Crystal	Case	Functional	Remark	Defect level (+5/+2) above E<sub>V</sub> of a-ZrO<sub>2</sub> [eV]
O vacancy with added N near the amorphous ZrO<sub>2</sub>/amorphous Al<sub>2</sub>O<sub>3</sub> interface	distance from interface 1 into the amorphous Al<sub>2</sub>O<sub>3</sub>: 0.1 Å	HISS	one site in one model; the passivant doesn't stay bonded at the defect; includes a wider rearrangement of the stack; an unsure charge correction; its depth differs with its charge; the same calculation in HSE06 missed its lab check	1.50